Computed values

| Formula | Symmetry | Case | Method | Remark | Result |
|---|---|---|---|---|---|
| gaseous Mg(OH)(OEt) | - | name: ethoxo(hydroxo)magnesium | binary-encounter-Bethe (BEB) theory on G0W0 levels//ωB97X-D3(BJ) | not checked against measurements | total electron-impact ionization cross section at 70 eV 12.6 Å²; total electron-impact ionization cross section at 100 eV 12.4 Å²; total electron-impact ionization cross section at 200 eV 10.0 Å²; total electron-impact ionization cross section at 500 eV 5.94 Å²; total electron-impact ionization cross section at 1000 eV 3.62 Å² |
| bare m-HfO2(001) surface | - | ordered monolayer of the thiol C11H22S (R-SH → RS* + H*, R = undec-10-enyl, H* on a surface anion) | r²SCAN+rVV10 on rev-vdW-DF2 geometries | this kind of calculation missed its lab check; at one density or more, includes a rearrangement of the surface | packing density with the lowest energy per molecule (out of 2.53 and 3.79) 2.53 molecules/nm² |
| gallium zinc oxide (amorphous, 1 Ga per 2 Zn) | - | O atom (bonded to 4 Zn; 3.52 Å from the defect) at interstitial H (charge -1; as H on metal; nearest metals Zn at 1.7 Å, Ga at 1.7 Å, Zn at 2.7 Å, Zn at 3.0 Å and Zn at 3.1 Å) | LAK on r²SCAN geometries | such values missed their lab check; a learned potential made the glass; usually not the lowest form at this charge | quadrupole coupling C_Q of ¹⁷O -1.88 MHz |
| LaAlO3 glass | - | reaction La-O + CH3OH → La-OCH3 + H-O of one molecule with one La-O bond, one typical site with d(La–O) = 2.33 Å, CN(attacked La) = 7 O, CN(leaving O) = 1 Al + 2 La, angles at O = 98° and 131° to this bond | r²SCAN+rVV10 | a learned potential made the glass; other bonds change too; the attacked bond doesn't fully break; includes a lasting rearrangement of the glass | zero-point correction to the reaction energy (from the free gas and the empty glass) 0.10 eV |
| amorphous Al2O3 on amorphous InGaZn4O7 | - | Zn on Al's site (charge -1; 2.1 Å into the amorphous Al2O3 from the interface; nearest its centre are Zn at 0.0 Å, O at 1.9 Å and O at 1.9 Å) in a stack | PBEsol on HSE06 geometries | atoms' shifts narrowly missed their lab check; one small model of the interface | initial-state O 1s binding-energy shift caused by the defect (one atom 1.9 Å from the defect's centre, the 3rd highest in value of 3 sorts there) -0.83 eV; initial-state O 1s binding-energy shift caused by the defect (one atom 1.9 Å from the defect's centre, the 2nd highest in value of 3 sorts there) -0.60 eV; initial-state O 1s binding-energy shift caused by the defect (one atom 1.9 Å from the defect's centre, the highest in value of 3 sorts there) -0.43 eV; initial-state O 1s binding-energy shift caused by the defect (one atom 2.1 Å from the defect's centre) -0.61 eV; initial-state O 1s binding-energy shift caused by the defect (one atom 2.6 Å from the defect's centre) -0.62 eV; initial-state Al 2p binding-energy shift caused by the defect (one atom 2.9 Å from the defect's centre, the lower in value of 2 sorts there) -0.64 eV |
| a-InGaZnO4 (6.9 OH/nm²) | - | band of the rock of SiH2 bonded to two O (mixed with the skeletal bend at SiH2 bonded to two O; one mode per cell) at the reacting site after the step O-H* + O-SiH3* → (O)2SiH2* + H2 (earlier: SiH3(NiPr2) binds at O-H and loses NiPr2 as HNiPr2), slab model with a cell area of 1.2 nm² | r²SCAN+rVV10 | one small patch, and a learned potential made the glass; the product may have lower forms | share of the named motion in the band 47 % |
| Ni(111) + 4.8 Cl nm⁻² (terrace) | - | etch step *NiCl + *Cl → NiCl2(g) (the Ni is an adatom, and takes Cl from the terrace), in-plane supercell area: 0.83 nm2 | r²SCAN+rVV10 | another form of the site takes a further ligand with no barrier; the saddle may be that of another motion | zero-point correction to the activation barrier -0.01 eV |
| HfCp(NMe2)3 adsorbed on GaN(0001), with OH on three in four of the top Ga atoms and H2O on the rest | - | not dissociated, surface concentration 0.95E14 cm-2 | r²SCAN+rVV10 | the slab has an unscreened polarization field; the surface is metastable, as it has a lower form | net Bader charge on the adsorbate 0.04 e; vacuum level shift on adsorption -0.23 eV |
| MgZnO2 | Pmc21 | Ni on Zn's site, an ordered alloy, in the growth that favours it most, with chemical potentials relative to the elements of 0 eV for Ni and -0.75 eV for Zn | r²SCAN with HSE06 band edges | the host itself is unstable; the chemical potentials are unsure; not checked against measurements | formation energy with Fermi level at valence band top (charge +1) -0.88 eV; formation energy with Fermi level at valence band top (charge 0) 0.91 eV; formation energy with Fermi level at valence band top (charge -1) 5.43 eV; formation energy with Fermi level in mid gap 0.91 eV |
| indium zinc oxide (amorphous, 1 In per 3 Zn) | - | O atom (neighbours Zn at 1.89 Å (which has 3 O), Zn at 2.06 Å (4 O), Zn at 2.06 Å (4 O), In at 2.25 Å (5 O); 1.57 Å from the defect) at an O vacancy (charge +2; the missing O was bonded to 1 In and 3 Zn; nearest metals Zn at 2.1 Å, Zn at 2.1 Å, In at 2.5 Å, Zn at 2.8 Å and In at 3.3 Å), 1 eV line broadening, absolute energy scale set by the measured peak of ZnO | r²SCAN with a full core hole | such values missed their lab check; a learned potential made the glass | onset of the O K-edge absorption (where the cross-section reaches 0.25 Mb) 531.99 eV; centroid of the O K-edge absorption (over 528 to 548 eV) 538.46 eV; peak energy of the O K-edge absorption (1st of 4 peaks) 533.9 eV; peak energy of the O K-edge absorption (2nd of 4 peaks) 536.2 eV; peak energy of the O K-edge absorption (3rd of 4 peaks) 540.6 eV; peak energy of the O K-edge absorption (4th of 4 peaks) 544.2 eV |
| Ir(111)-(2×2)-O (θ = 1/4, fcc sites) | - | surface Ir atom (bonded to 9 Ir, and to N of the adsorbate; 1.1 Å below the adsorbate-free surface's top heavy atom) beside reacted SiH3(NMe2) (split into C2H7NSi (on Ir and O), H (on Ir) and OH (with O from the slab, with no bond to the surface)), coverage 0.98 × 10¹⁴ cm⁻² | r²SCAN on r²SCAN+rVV10 geometries | other products may be lower | Bader charge of Ir (ground state) 0.13 e; Bader charge of Ir (with the core hole, counting its charge) -0.03 e |
| (101)-oriented alpha-cristobalite SiO2 with a silanol number of 4.9 OH/nm2 (all single silanols) | - | reaction O-SiH2Me* + NH3 → O-SiHMe(NH2)* + H2 (co-reactant's ligand exchange; following O-H* + SiH3Me → O-SiH2Me* + H2; the grafted Si is bonded to one O of the surface), computational cell spanning 1.63 nm^2 | transition-state theory on HSE06-D3(BJ)//r²SCAN+rVV10 with a ωB97M-V cluster correction | r2SCAN+rVV10 missed its lab check on barriers; a higher saddle may lie on the way | log10 of the rate constant of crossing the barrier in s⁻¹ (from the adsorbed state, 300 °C) -1.8; log10 of the rate constant of crossing the barrier in s⁻¹ (from the adsorbed state, 400 °C) 0.0 |
| Ga dangling bond back-bonded to three N atoms near the interface of SiO2 on the polar faces of Al0.25Ga0.75N | - | 0.6 Å into the Al0.25Ga0.75N from interface 1, the metal face, (0001), of Al0.25Ga0.75N against SiO2, total charge 0, reaction: among the atoms of Ga-H + H2O, a step that breaks Ga-H, Ga-O and O-H and forms Al-O, Ga-O and H-H | HISS | one path at one site in one model; may include a change elsewhere in the stack; not checked against measurements | reaction energy (final less initial state) 1.14 eV |
| aqueous cleavage of the Si-O bond of Si(CH=CH2)(CH3)2-OSiH3 (a cluster model of a silylated oxide or low-k film) by acid hydrolysis with H3O⁺ | - | microsolvated by 3 additional H2O, c(etchant) = 1 mol/L, direct path without an adduct | r²SCAN-D4/SMD//B3LYP-D4 | this method missed its lab check; probably too high, as the hydronium must stay beside the bond | Gibbs energy of the reactant complex relative to the separated reactants (25 °C) 30.5 kJ/mol; Gibbs energy of the transition state relative to the separated reactants (Si-O forms, Si-O breaks and H transfer, 25 °C) 97.7 kJ/mol; Gibbs energy of the product complex relative to the separated reactants (25 °C) 41.6 kJ/mol |
| gaseous InEt(hmds) | - | name: (bis(trimethylsilyl)amido)(ethyl)indium | G0W0@ωB97X-D3(BJ)//ωB97X-D3(BJ) | not checked against measurements | binding energy of occupied level 7 (counted from the highest, with levels of like energy grouped) 10.9 eV; binding energy of occupied level 8 (counted from the highest, with levels of like energy grouped) 11.2 eV; binding energy of occupied level 9 (counted from the highest, with levels of like energy grouped) 11.5 eV; binding energy of occupied level 10 (counted from the highest, with levels of like energy grouped) 12.3 eV; binding energy of occupied level 11 (counted from the highest, with levels of like energy grouped) 12.5 eV; binding energy of occupied level 12 (counted from the highest, with levels of like energy grouped) 13.0 eV |
| O vacancy near the interface of Al2O3/SiO2 on the (001) surface of Si | - | bottom Si(001)/a-SiO2 interface #4, 0.9 Å into the a-SiO2, site bonded to 2 Si | HSE | one site in one model; one charge is only metastable; includes a wider rearrangement of the stack; this method missed its lab check; includes rebonding | mass-weighted displacement ΔQ between the charge states (+2/0) 21.9 amu^½ Å |
| otherwise adsorbate-free AlN(10-10) surface | - | reaction Ga(CH3)2* → GaCH3* + CH3* (decomposition of an adsorbed fragment; the group's CH3 moves to a surface Al atom that is three or more bonds from its site, and its Ga atom bonds to a surface N atom that is two bonds from its site) at two bonded surface atoms (Al-H and N-Ga(CH3)2), 1.23 nm² simulation cell | ωB97M-V//r²SCAN+rVV10 | r2SCAN+rVV10 missed its lab check on barriers | activation barrier 0.26 eV; reverse barrier 0.27 eV |
| zinc blende GaP | - | pair made of a Cd-on-Ga substitution and a H interstitial defect, charge -1, spin 1/2, about C3v symmetry, nucleus: Ga with 4 P at 2.35 to 2.37 Å and 1 H at 2.57 Å, 2.57 Å from the atom with the most spin, mean of 3 alike | DD-PBE0 on HSE06 geometries | this charge is never the stable one | net spin on the atom (in its Voronoi cell) 0.047 electrons |
| interstitial O near the a-HfO2/a-In2O3 interface | - | charge-dependent bonding (+2: 1 Hf + 2 O, -2: 3 Hf), 0.3 Å within a-HfO2 from interface 2 | r²SCAN | one site in one model; one charge is only metastable; the glass itself may hold the carrier; the same calculation in HSE06 missed its lab check | transition level above valence band of amorphous In2O3 (+1/0) -0.26 eV |
| surface reaction SiH2I2* → SiH2I* + I* on NiSi (111), Ni/Si-terminated, carrying 5.2 I per nm² beforehand | - | periodic surface cell of 1.16 square nanometres | harmonic transition-state theory on r²SCAN+rVV10//rev-vdW-DF2 | the same calculation in rev-vdW-DF2 missed its lab check on clean surfaces' barriers; it may split as it lands; the surface itself rearranges | log10 of the forward rate constant in s⁻¹ (200 °C) -5.8; log10 of the forward rate constant in s⁻¹ (300 °C) -2.7; log10 of the forward rate constant in s⁻¹ (400 °C) -0.5 |
| pyridine adsorbed on bare rutile GeO2(110) | - | not dissociated, surface concentration 0.93E14 cm-2 | r²SCAN+rVV10 | - | deformation energy of the surface 0.66 eV; deformation energy of the adsorbate 0.04 eV; interaction energy of the deformed adsorbate and surface -2.68 eV; nonlocal dispersion term of the adsorption energy -0.40 eV |
| SiHCl3 adsorbed on (112)-oriented, Si-terminated tetragonal WSi2 after prior adsorption of 6.4 Br atoms/nm² | - | periodic surface cell of 1.24 square nanometres | r²SCAN+rVV10//rev-vdW-DF2 | the same calculation in rev-vdW-DF2 missed its lab check on clean surfaces; the surface itself rearranges; the layer has a lower arrangement that the search missed | adsorption energy (negative if bound) -0.40 eV; change in adsorption energy from the clean surface (positive if weaker) 0.02 eV |
| a 2-atom Pd cluster on Pt(111) | - | lowest flat-lying form | r²SCAN+rVV10 | the program warned about an electronic state | shortest Pd-Pd distance within the cluster 2.74 Å; shortest distance to a surface Pt atom 2.57 Å; net Bader charge on the cluster 0.21 e; net Hirshfeld spin moment on the cluster 0.0 μB; adhesion energy against the free cluster frozen in this shape (positive if bound) 6.39 eV |
| 4H-SiC | P63mc | As on Si's site next to Ti on Si's site, 4H polytype, charge 0, spin 1/2, on the hexagonal site of Si and the quasi-cubic site of Si, about Cs symmetry, nucleus: As with 4 C at 1.89 to 1.94 Å, part of the defect, 3.2 Å from the atom with the most spin | HSE | the isotropic part lacks core polarization; in a test radical the isotropic part was over 25% off the all-electron value | isotropic ⁷⁵As hyperfine coupling a 273 MHz; axial ⁷⁵As hyperfine coupling b (A∥ = a + 2b) 6.08 MHz |